Simulation summary

With r2SCAN+rVV10, we obtain for a Pca2_1 HfO₂ (101) slab in vacuum (8 cation layers) (polar axis ∥ c, double-sided NH₃ adsorption at 3 per 36 Å² per face) (remark: not checked against measurements; it may have no barrier to the lower form; only metastable) an average cation–NH₂ bond length for 1-fold coordinated NH₂ on the negative polar surface of 2.09 Å, a mean Bader charge on NH₂ bonded to 1 cation at the negative polar face of -0.62 e, a mean Bader charge of NH3 bound to no cations (at the polarization's negative face) of 0.01 e, an average cation–NH₃ bond length for 1-fold coordinated NH₃ on the negative polar surface of 2.30 Å, a mean Bader charge on NH₃ bonded to 1 cation at the negative polar face of 0.06 e and a ⟨d_M–O⟩ for μ_2-O at the negative polar surface of 1.98 Å.
With r2SCAN+rVV10, we obtain for a Pca2_1 Hf₀.₅Zr₀.₅O₂ (011) slab in vacuum (8 cation layers) (polar axis along c, alternating Hf and Zr planes, 1 NH₃ adsorbed per 37 Å² surface cell on each side) (remark: not checked against measurements; it may have no barrier to the lower form; only metastable) an average cation–NH₂ bond length for 1-fold coordinated NH₂ on the positive polar surface of 2.09 Å, a mean Bader charge of NH₂ ligands bound to 1 cation on the face at the positive end of the polarization of -0.61 e, a mean bond length of oxygen with 3 cation neighbours on the positively polarised face of 2.11 Å, an average q_Bader of O bound to 3 cations (P+ face) of -1.31 e, an average M–(μ_2-OH) bond length at the P+ surface of 2.20 Å and an average QTAIM charge of OH with 2 cation neighbors at the surface with positive polarization charge of -0.73 e.
With r2SCAN+rVV10, we obtain for a free-standing (112) slab of tetragonal (P42/nmc) ZrO₂ with 8 cation layers (hkl in the 3.6 × 3.6 × 5.2 Å cell setting, 1 NH₃/37 Å² adsorbed on each face) (remark: not checked against measurements; it may have no barrier to the lower form; sensitive to the arrangement of H; only metastable) a mean bond distance of NH₂ attached to 1 cation on the side with the lower vacuum level of 2.05 Å, a mean QTAIM charge of NH₂ bonded to 1 cation at the surface with the lower vacuum energy level of -0.58 e, a mean d(M–O_3c) on the lower-E_vac face of 2.10 Å, an avg. O Bader charge (bound to 3 cations, lower-E_vac face) of -1.32 e, a mean bond distance of OH attached to 1 cation on the side with the lower vacuum level of 1.97 Å and a mean QTAIM charge of OH bonded to 1 cation at the surface with the lower vacuum energy level of -0.65 e.